Task: estimate the r²SCAN with HSE06 band edges result for the amorphous ZrO2–crystalline Zr3Mo interface, with 4.5 interfacial O atoms per nm² (remark: a learned potential made the glass; doubtful).
Answer: barrier height ΦBp 4.298 eV

Q: What does DFT-r2SCAN give for the amorphous HfO2–crystalline Ti3HfC4 interface, with 4.5 interfacial O atoms per nm² (remark: a learned potential made the glass)?
A: The vacuum work function of the separated metal slab is 4.961 eV.

Task: estimate the r²SCAN+rVV10 result for W2C(101) on a cubic HfO2(111) substrate.
Answer: shortest interatomic distance across the interface 2.04 Å and dipole potential step across the interface 0.32 eV

Q: What does r²SCAN+rVV10 give for Pt(111) on a ZnWO4(010) substrate?
A: The shortest interatomic distance across the interface is 2.20 Å and the dipole potential step across the interface is 0.80 eV.